Calculated properties

Hg1 Mg1 S2(10-1) (space group Cm), outermost layer S, subsurface MgHgS, from the bulk band edges by HSE06 -> CBM depth below vacuum 4.67 eV
CaSeO3 (space group P21/c), (10-1) surface, ending in O over O and CaO, from the bulk band edges by r2SCAN -> CBM depth below vacuum 2.08 eV
ScSe2 (space group C2/m), (001) surface, ending in Se over ScSe, from the bulk band edges by r2SCAN -> CBM depth below vacuum 4.72 eV
O8 Sn1 Ti3(001) (space group P2), outermost layer O, subsurface O and 2 Ti, from the bulk band edges by r2SCAN -> CBM depth below vacuum 4.51 eV